Calculated properties

Ca6Ni5O15 (P2_1, monoclinic) / r2SCAN+U and HSE06 (remark: signs depend on the cell's orientation) / piezoelectric stress constant (e14) 0.02 C/m2 / piezoelectric stress constant (e16) -0.13 C/m2 / piezoelectric stress constant (e21) -0.01 C/m2 / piezoelectric stress constant (e22) 0.26 C/m2 / piezoelectric stress constant (e23) -0.12 C/m2 / piezoelectric stress constant (e25) -0.09 C/m2
La4Bi2O9 (P1, triclinic) / DFT (r2SCAN) (remark: signs depend on the cell's orientation) / piezoelectric stress constant (e21) 0.00 C/m2 / piezoelectric stress constant (e22) -0.55 C/m2 / piezoelectric stress constant (e23) 0.09 C/m2 / piezoelectric stress constant (e24) 0.32 C/m2 / piezoelectric stress constant (e25) 0.63 C/m2 / piezoelectric stress constant (e26) -0.45 C/m2
Tl2MoO4 (C2, monoclinic) / DFT (r2SCAN) (remark: signs depend on the cell's orientation) / piezoelectric stress constant (e14) -0.10 C/m2 / piezoelectric stress constant (e16) -0.16 C/m2 / piezoelectric stress constant (e21) -0.31 C/m2 / piezoelectric stress constant (e22) -0.36 C/m2 / piezoelectric stress constant (e23) -0.09 C/m2 / piezoelectric stress constant (e25) -0.21 C/m2
Rb2LiAsO4 (Cmc2_1, orthorhombic) / DFT (r2SCAN) (remark: signs depend on the cell's orientation) / piezoelectric stress constant (e15) -0.05 C/m2 / piezoelectric stress constant (e24) -0.07 C/m2 / piezoelectric stress constant (e31) 0.02 C/m2 / piezoelectric stress constant (e32) -0.03 C/m2 / piezoelectric stress constant (e33) 0.03 C/m2
matteuccite (NaHSO4·H2O) / DFT (r2SCAN) (remark: signs depend on the cell's orientation) / piezoelectric stress constant (e11) -0.10 C/m2 / piezoelectric stress constant (e12) -0.07 C/m2 / piezoelectric stress constant (e13) -0.14 C/m2 / piezoelectric stress constant (e15) 0.04 C/m2 / piezoelectric stress constant (e24) 0.04 C/m2 / piezoelectric stress constant (e26) 0.03 C/m2
Cr4OF11 (P1, triclinic) / r2SCAN+U and HSE06 (remark: signs depend on the cell's orientation) / piezoelectric stress constant (e11) -0.02 C/m2 / piezoelectric stress constant (e12) 0.01 C/m2 / piezoelectric stress constant (e13) -0.04 C/m2 / piezoelectric stress constant (e14) 0.03 C/m2 / piezoelectric stress constant (e15) 0.00 C/m2 / piezoelectric stress constant (e16) 0.01 C/m2
ZnMnIn4S8 (Cm) / r2SCAN+rVV10 and PBEsol+U (remark: signs depend on the cell's orientation) / piezoelectric stress constant (e31) -0.03 C/m2 / piezoelectric stress constant (e32) -0.05 C/m2 / piezoelectric stress constant (e33) 0.04 C/m2 / piezoelectric stress constant (e35) 0.01 C/m2
Li2SiO3 (Cmc2_1, orthorhombic) / DFT (r2SCAN) (remark: signs depend on the cell's orientation) / piezoelectric stress constant (e15) -0.10 C/m2 / piezoelectric stress constant (e24) -0.16 C/m2 / piezoelectric stress constant (e31) -0.26 C/m2 / piezoelectric stress constant (e32) -0.30 C/m2 / piezoelectric stress constant (e33) 1.23 C/m2
melilite-type Pr2Be2GeO7 / DFT (r2SCAN) (remark: signs depend on the cell's orientation) / piezoelectric stress constant (e14) 0.20 C/m2 / piezoelectric stress constant (e36) 0.23 C/m2
C6H8BKN4 (Cmc2_1, orthorhombic) / r2SCAN+rVV10 and r2SCAN (remark: signs depend on the cell's orientation) / piezoelectric stress constant (e15) -0.04 C/m2 / piezoelectric stress constant (e24) -0.09 C/m2 / piezoelectric stress constant (e31) -0.05 C/m2 / piezoelectric stress constant (e32) -0.02 C/m2 / piezoelectric stress constant (e33) -0.09 C/m2
Ba2MoO5 (P1, triclinic) / DFT (r2SCAN) (remark: signs depend on the cell's orientation) / piezoelectric stress constant (e21) 0.00 C/m2 / piezoelectric stress constant (e22) 0.00 C/m2 / piezoelectric stress constant (e23) 0.00 C/m2 / piezoelectric stress constant (e24) 0.00 C/m2 / piezoelectric stress constant (e25) 0.04 C/m2 / piezoelectric stress constant (e26) -0.09 C/m2
Ge7Si9 (Pm) / DFT (r2SCAN) (remark: signs depend on the cell's orientation) / piezoelectric stress constant (e11) 0.00 C/m2 / piezoelectric stress constant (e12) 0.00 C/m2 / piezoelectric stress constant (e13) 0.00 C/m2 / piezoelectric stress constant (e15) 0.00 C/m2 / piezoelectric stress constant (e24) 0.00 C/m2 / piezoelectric stress constant (e26) 0.00 C/m2